A surface Hf atom (bonded to 6 O, and to N of the adsorbate; 1.8 Å below the adsorbate-free surface's top heavy atom; one of 2 alike) beside the adsorbed product of the step O-H* + Sb(NMe2)3 → O-Sb(NMe2)2* + HNMe2 on hydroxylated monoclinic HfO2(-111), with 2.3 terminal OH and 2.3 bridging OH per nm² (coverage 0.76 per nm²) was studied in r2SCAN+rVV10 (remark: the product may have lower forms), where its smallest bonded Hf–O distance equals 2.07 Å, its maximum Hf–O bond length equals 2.27 Å and its distance from surface Hf to the bonded N atom of the adsorbate equals 2.44 Å.